{"formula": "orthorhombic In₂GaP₃", "sg": "Pmm2", "case": "neutral In-site vacancy (site 1 of 3), 24-atom cell, from the pure elements", "xc": "r2SCAN", "remark": "doubtful", "ΔEf [eV]": 4.58}
{"formula": "tetragonal Sc₂Au₃Ag(110) surface", "sg": "P4mm", "case": "9.9 Å film", "xc": "r2SCAN", "surface formation energy [J m⁻²]": 1.19}
{"formula": "Pb2As3O6Br", "sg": "P21/m", "case": "Te substituting for Br, 1 in 4", "xc": "HSE06", "substitutional energy [eV]": 2.47}
{"formula": "MgO2", "sg": "Pa-3", "case": "B substituting for O, 1 in 32", "xc": "LDA", "total spin moment ms of the cell [μ_B]": 1, "highest spin moment of any atom [μ_B]": 0.151}